An O atom (bonded to 1 Al at 1.76 Å and 1 In at 2.14 Å with an angle of 103°; 0.2 Å into the amorphous Al2O3 from the interface) in a stack of overlayer of Al<sub>2</sub>O<sub>3</sub> on (001)-oriented InP terminated by indium atoms was studied in PBEsol ΔSCF on HSE06 geometries (remark: atoms' shifts narrowly missed their lab check; one small model of the interface), where its O 1s XPS peak shift towards higher binding energy from the average position inside the amorphous Al<sub>2</sub>O<sub>3</sub> equals -1.31 eV, its ΔE<sub>B</sub>(O 1s, initial state) relative to the amorphous Al<sub>2</sub>O<sub>3</sub> interior mean equals -0.01 eV and its final-state part of the O 1s CLS (vs. a-Al<sub>2</sub>O<sub>3</sub> interior mean) equals -1.30 eV. gaseous TeMe⁺ (cation of: methyltellurium) was studied in ωB97M-V//ωB97X-D3(BJ), where its multiplicity of the most stable spin state equals 3.